Crystal  System  Theory  Remark  Shortest N–Ir bond length between adsorbate and surface [angstrom]  Shortest O–Ir bond length between adsorbate and surface [angstrom]  d_N–N of the adsorbed species [angstrom]  d(N–O) in the adsorbate [angstrom]
N2O coadsorbed with acac on Ir(111) (acac preadsorbed at 3.1 nm⁻²)  1.61 nm² cell, acac: acetylacetonate  rev-vdW-DF2  an adsorbed state may be short-lived; the layer has a lower arrangement that the search missed; the search may have missed a lower arrangement of the layer  2.00  2.06  1.21  1.39